First-principles data

## ordered Sc$_{0.5}$Al$_{0.5}$N in R$\bar{3}$m
GGA-PBE results
unit cell dimension a: 3.057 angstrom
c-axis lattice parameter: 14.82 angstrom
mass density: 4.149 g/cc
mean NN distance: 2.128 angstrom
average nearest-neighbor distance around Al (CN = 6): 2.100 angstrom